First-principles data

| Formula | Space group | System | Method | Remark | Result | measured |
|---|---|---|---|---|---|---|
| orthorhombic Cs$_2$Cu$_2$ZrTe$_4$ | C222 | hafnium substituting for zirconium, sublattice concentration 1/4 | DFT (PBEsol) | - | substitution energy E$_{sub}$ 0.22 eV | - |
| La2PdAl6 | P-3m1 | - | HSE06 hybrid DFT | - | mean density of states in a window of roughly ±0.2 eV centred on E$_F$ 0.475 states/eV per atom | - |
| CoGaGe | Pnma | As substituting for Ge, 12.5% As | DFT-LDA | - | mean density of states in a window of roughly ±0.4 eV centred on E$_F$ 0.579 states/eV per atom | - |
| monoclinic RhCoRu$_2$Ni$_2$ | Cm | - | r2SCAN meta-GGA | - | average volume per atom 12.3 Å3/atom | - |
| orthorhombic IrPTe | Pca2$_1$ | - | GW (G0W0@r2SCAN) | - | calculated lowest direct band-gap energy E$_{dir}$ 1.913 eV | - |
| rhombohedral LiFePb$_2$O$_6$ | R3 | - | r2SCAN meta-GGA | - | length of lattice vector a 5.358 Å; unit-cell parameter c 13.80 Å | - |
| TaNb$_{11}$ | - | (001)-cut slab, approx. thickness 15 Å, Ti instead of the outermost Nb | DFT (PBEsol) | - | average nearest-neighbour interatomic distance 2.779 Å; thickness t measured between outermost atomic centres 12.81 Å; nearest-neighbour distance from a substitution site to the rest of the slab 2.725 Å | - |
| ζ′-Au$_5$Sn | - | - | rev-vdW-DF2 | - | mean density of states in a window of roughly ±0.4 eV centred on E$_F$ 0.279 states/eV per atom | - |
| tetragonal Ti$_2$MnRh$_2$CuGa$_2$ | P$\bar{4}$m2 | neutral antisite manganese on the rhodium sublattice (8-fold site), 32-atom simulation cell | HSE12 | - | mean density of states in a window of roughly ±0.4 eV centred on E$_F$ 0.228 states/eV per atom | - |
| rhombohedral Ge$_3$C | R$\bar{3}$m | - | DFT (PBEsol) | - | average volume per atom 17.2 Å3/atom | - |
| SrIrBN | P4/nmm | C substituting for N, 1 in 8 | mBEEF | - | mean density of states in a window of roughly ±0.4 eV centred on E$_F$ 0.464 states/eV per atom | - |
| triclinic Hf$_2$Zr$_2$N$_3$ | P$\bar{1}$ | oxygen substituting for nitrogen (next to 2 Hf and 4 Zr), sublattice concentration 1/12 | HSE06 hybrid DFT | doubtful: it includes the strain energy of another functional's geometry | substitution energy E$_{sub}$ -1.20 eV | - |
| trigonal Sr$_3$Ag$_2$Zn$_2$P$_4$ | P$\bar{3}$m1 | arsenic substituting for phosphorus (3-fold site), sublattice concentration 1/12 | vdW-DF2 | - | mean density of states in a window of roughly ±0.4 eV centred on E$_F$ 0.091 states/eV per atom | - |
| MgCd2ZnS4 | R3m | neutral S vacancy (next to 3 Mg and 1 Zn), 32-atom cell, from the pure elements | PET-OMat-S (machine-learned potential) | - | energy of formation 3.97 eV | - |
| rhombohedral ScRu$_2$CoGa$_4$(11$\bar{2}$0) surface | R$\bar{3}$m | t$_{film}$ = 4.2 Å | r2SCAN+rVV10 | doubtful: it includes the strain energy of another functional's geometry | surface energy γ 1.58 J m-2 | - |
| monoclinic Au$_3$In$_2$Sn(010) surface | P2$_1$/m | t$_{film}$ = 3.8 Å | MS-B86bl | doubtful | mean density of states in a window of roughly ±0.2 eV centred on E$_F$ 0.491 states/eV per atom | - |
| cubic WCr$_2$ | Fd$\bar{3}$m | neutral tungsten vacancy defect, 24-atom simulation cell | r2SCAN meta-GGA | - | mean density of states in a window of roughly ±0.4 eV centred on E$_F$ 0.971 states/eV per atom | - |
| tetragonal Ti$_3$Au$_4$ | I4/mmm | - | DFT (PBEsol) | - | mean density of states in a window of roughly ±0.4 eV centred on E$_F$ 0.651 states/eV per atom; spin polarization around the Fermi energy 6.73 %; largest local spin magnetic moment μ$_{spin}$ 0.226 μB | - |
| CaNiSb2 | P4/nmm | (100) surface, 4.3 Å film | r2SCAN+rVV10 | doubtful | mean density of states in a window of roughly ±0.2 eV centred on E$_F$ 0.553 states/eV per atom | - |
| SrCoSi | P4/nmm | neutral Sr vacancy, 24-atom cell, from the pure elements | r2SCAN meta-GGA | - | energy of formation 2.52 eV | - |
| CuBiO$_3$ | - | (001)-cut slab, thickness ≈ 13 Å, indices referred to the ordered cell | HSE06 hybrid DFT | - | VBM depth below vacuum 6.19 eV | - |
| monoclinic Sr$_2$GeO$_4$ | P2$_1$/c | palladium substituting for germanium, sublattice concentration 1/4 | MN12-SX | doubtful | calculated largest spacing between adjacent energy levels near the Fermi level 2.201 eV | - |
| YCuO3 | Pnma | (100) surface, 9.3 Å film | HSE06 hybrid DFT | - | calculated lowest direct band-gap energy E$_{dir}$ 1.781 eV | - |
| anatase TiO2 | I41/amd | (101) surface, 10.5 Å film | DFT (PBEsol) | - | surface energy γ 0.57 J m-2 | TiO2 (anatase, I41/amd): mean surface energy 0.7 J/m² |
| tetragonal Zr$_2$TiNb$_2$N$_5$ | I4mm | - | HSE12s | - | calculated bandgap 0.00 eV | - |
| monoclinic ordered HfSe$_{1.25}$Te$_{0.75}$ | Pm | nanosheet, 2-layer stack | TM | - | WF 4.97 eV | - |
| SrAuSbTe3 | P21/m | (010) surface, 4.4 Å film | mTASK | - | calculated bandgap 1.36 eV | - |
| rhombohedral PdSnSe$_2$ | R$\bar{3}$m | - | PET-OMat-S (machine-learned potential) | without LO-TO splitting | maximum zone-center phonon frequency (no LO-TO splitting) 141 cm⁻¹ | - |
| orthorhombic In$_3$N$_2$P | Cmc2$_1$ | gallium substituting for indium (site 3 of 3), sublattice concentration 1/12 | DFT (PBEsol) | - | substitution energy E$_{sub}$ -0.45 eV | - |
| orthorhombic FrHPo | Amm2 | sulfur substituting for polonium, sublattice concentration 1/12 | r2SCAN+SOC | - | substitution energy E$_{sub}$ 0.20 eV | - |
| tetragonal Ca$_2$Pd$_3$ | P4/mbm | - | OFR2 | doubtful: the k-mesh, or the interpolation on it, may be too coarse | mean density of states in a window of roughly ±0.2 eV centred on E$_F$ 0.341 states/eV per atom | - |
| orthorhombic EuI$_2$ | Pbca | bromine substituting for iodine (3-fold site), sublattice concentration 1/16 | DFT (PBEsol) | - | length of lattice vector a 7.687 Å; cell parameter along the b axis 14.73 Å; unit-cell parameter c 8.043 Å; average bond length at the dopant site (3 nearest neighbors) 3.059 Å; ΔV/V (per-atom volumes) -0.867 % | - |